DFT (r2SCAN) predicts that Zn<sub>5</sub>Mn<sub>2</sub> (C2/c) has a magnetization M of 0.00 Bohr magnetons per atom.

DFT (r2SCAN) gives FeMn<sub>3</sub> (Pmmm) a modulus of rigidity of 55 GPa and an elastic modulus of 136 GPa.

DFT (r2SCAN) predicts that chalcopyrite silver gallium selenide has a magnetization M of 0.00 Bohr magnetons per atom.

r2SCAN+U predicts that V<sub>2</sub>ZrO<sub>6</sub> (Cm) has a largest atomic magnetic moment of 0.76 Bohr magnetons, a saturation magnetization of 0.00 T and a ferromagnetic stabilization energy relative to the lowest competing magnetic order of -5 meV per magnetic atom.

derived from r2SCAN and from the RPA on formation and cohesion (on r2SCAN's orbitals) gives Ir2Si3 (R-3c) a discrepancy in energy of formation between the random-phase approximation and the exchange-correlation functional of 0.103 eV atom⁻¹.

diffusion Monte Carlo on cohesion (with LDA's fixed nodes) predicts that Mg<sub>2</sub>TeO<sub>5</sub> (Cmcm) has an atomisation energy per atom calculated with diffusion QMC of 4.39 eV atom⁻¹.

DFT (r2SCAN) predicts that Ni<sub>6</sub>SiB (P4/mmm) (remark: the magnetic order is undecided) has a largest atomic magnetic moment of 0.43 Bohr magnetons, a saturation magnetization of 0.20 T, a spin polarization ratio at the Fermi energy (absolute value) of 66 % and a ferromagnetic stabilization energy relative to the lowest competing magnetic order of 1 meV per magnetic atom.

DFT (r2SCAN) predicts that AgSmF<sub>4</sub> (I4<sub>1</sub>/amd) (remark: 4f moments left out) has a magnetization M of 0.00 Bohr magnetons per atom.

r2SCAN+DMFT at 600 K with a fixed double counting predicts that tetragonal diiron boride (I4/mcm) has a magnetic-ion character at the poorer band edge in DMFT, set to 0 if gapless or if a wide band determines the gap of 0.00 %.

hybrid DFT (HSE06) gives Sm<sub>4</sub>Si<sub>2</sub>O<sub>7</sub>S<sub>3</sub> (I4<sub>1</sub>/amd) (remark: 4f levels left out) a calculated bandgap energy of 3.61 eV.

DFT (r2SCAN) predicts that the (311) surface of Cu<sub>3</sub>Ta (Fm-3m) has a surface energy γ of 2.41 J/m².

DFT (r2SCAN) gives Co<sub>4</sub>YB<sub>4</sub> (P4<sub>2</sub>/nmc) (remark: the magnetic order is undecided) a largest atomic magnetic moment of 0.79 Bohr magnetons, a saturation magnetization of 0.00 T, a spin polarization ratio at the Fermi energy (absolute value) of 0.00 % and a ferromagnetic stabilization energy relative to the lowest competing magnetic order of -2 meV per magnetic atom.

r2SCAN+U predicts that NiV9O15 (P-1) has a calculated bandgap energy of 0.00 eV.

DFT (r2SCAN) predicts that Nb<sub>2</sub>ScO<sub>6</sub> (P2<sub>1</sub>/c) (remark: the magnetic order is undecided) has a magnetization M of 0.10 Bohr magnetons per atom.

r2SCAN+rVV10 gives GeI<sub>2</sub>Br<sub>2</sub> (C2/c) a magnetization M of 0.00 Bohr magnetons per atom.

r2SCAN+U gives CsCeMnO3 (Cmcm) a largest atomic magnetic moment of 3.85 Bohr magnetons, a saturation magnetization of 0.00 T and a ferromagnetic stabilization energy relative to the lowest competing magnetic order of -25 meV per magnetic atom.